Calculated properties

Calculations on ZnAu4 (space group I4/mmm, no. 139) with GGA-PBEsol yield a formation energy per atom of -0.10 eV atom⁻¹.
With DFT-LDA, we obtain for W2AuPd3 (space group Pmm2) (remark: doubtful: it includes the strain energy of another functional's geometry) a formation energy per atom of -0.02 eV atom⁻¹.
With GGA-PBEsol, we obtain for Ca2AgInSe4 (space group I-42m) a formation energy per atom of -1.02 eV atom⁻¹.
Calculations on KBaAs (space group P63/mmc) with GGA-PBEsol yield a formation energy per atom of -0.80 eV atom⁻¹.
With TPSS, we obtain for Al2CuSe3Cl (space group Cm, no. 8) (remark: doubtful: it includes the strain energy of another functional's geometry) a formation energy per atom of -0.82 eV atom⁻¹.
With WC, we obtain for Ga2ZnSe3Te (space group P1, no. 1) (remark: doubtful: it includes the strain energy of another functional's geometry) a formation energy per atom of -0.52 eV atom⁻¹.
With revTPSS, we obtain for IrSi2 (space group Fm-3m, no. 225) a formation energy per atom of -0.51 eV atom⁻¹.
With PBEsol+SOC, we obtain for Ag5NaPo2F2 (space group I4/mmm, no. 139) (remark: doubtful: it includes the strain energy of another functional's geometry) a formation energy per atom of -0.39 eV atom⁻¹.